| formula | space group | system | method | result | measured |
|---|---|---|---|---|---|
| (211)-oriented ZnGa2SnAs4 surface | No. 121 | - | DFT-r2SCAN | specific surface energy 0.8 J/m2 | - |
| Zn3SnGeTe5 | R3m | - | an independent-particle absorption spectrum (r2SCAN, shifted to HSE06's gap) | theoretical absorption onset offset E_onset − Eg 0.15 eV; double refraction for 589 nm light 0.207; index of refraction at 589 nm 4.78 | - |
| HgCd2ZnSb4 | No. 7 | - | DFT-HSE06 | decomposition energy (negative if stable) 26 meV atom⁻¹ | - |
| HgZnTe2 | No. 33 | - | DFT-HSE06 | theoretical Eg (direct) 1.00 eV; mass density 6.77 g/cc; decomposition energy (negative if stable) 9 meV atom⁻¹ | - |
| 2H-vanadium disulfide | - | - | DFT-HSE06 | volume per atom 20 Å³ per atom | - |
| La2CuSiAs | No. 194 | - | DFT-r2SCAN | volume per atom 25 Å³ per atom | - |
| Sc3BN | R-3m | - | DFT-r2SCAN | site magnetic moment (max.) 0.19 μB; magnetisation μ0M 0.00 T; absolute value of the spin polarization at EF 0.00 %; magnetic energy difference ΔE = E_other − EFM (lowest-energy other order) -5 meV per magnetic atom | - |
| Co17Al15 | No. 225 | gap: HSE06, wavelength: 248, period: 100, width: 30, height: 150 | r2SCAN, with independent particles | film refractive index at 248 nm 2.85; thin-film extinction coefficient (k) at λ = 248 nm 1.56 | - |
| Cr2TeO6 | P42/mnm | - | r2SCAN+U | total magnetic moment per atom 0.0 μ_B/atom | - |
| (100)-oriented Bi2MnTiO6 surface | No. 6 | - | r2SCAN+U | specific surface energy 0.6 J/m2 | - |
| Tm2RuIr3 | No. 194 | - | DFT-r2SCAN | r2SCAN electron-phonon resistivity at 300 K in the lowest-resistivity direction 28.93 μΩ·cm | - |
| Pt5SbTe2 | I4/mmm | - | r2SCAN+D4 | formation energy from the elements -0.2 eV/atom | - |
| cubic barium fluoride | No. 225 | temperature: 300 | DFT-r2SCAN | maximum directional lattice thermal conductivity at 300 K from the Boltzmann transport equation with r2SCAN 7.98 W m⁻¹ K⁻¹; κL (avg., isotopically pure, 300 K, r2SCAN-BTE) 8.00 W m⁻¹ K⁻¹; 4-phonon to total scattering rate ratio for heat-carrying modes (phonon BTE, r2SCAN, 300 K) 8.4 %; Λ50 at 300 K (phonon BTE, r2SCAN) 49.5 nm; BTE-calculated LTC along the a axis at 300 K using r2SCAN 7.98 W m⁻¹ K⁻¹; b-axis lattice thermal conductivity at 300 K from the Boltzmann transport equation with r2SCAN 7.98 W m⁻¹ K⁻¹ | thermal conductivity = 11.7 W/(m K) (cubic, 286 K) |
| V3BN | No. 63 | spin-orbit: if heavy | DFT-r2SCAN | Allen–Dynes logarithmic average frequency 35.8 meV; r2SCAN London penetration depth λL in the clean limit, including any SOC correction 64 nm; ξ_clean (r²SCAN, incl. spin-orbit coupling correction, if any) 462 nm; product λ⟨ω²⟩ of EPC constant and mean square phonon frequency in r2SCAN, with any SOC correction 742 meV² | - |
| K2Be2Si3O9 | No. 14 | - | DFT-HSE06 | theoretical Eg (direct) 6.71 eV | - |
| ZnAu2O2 | I4/mmm | - | DFT-r2SCAN | formation energy from the elements -0.5 eV/atom | - |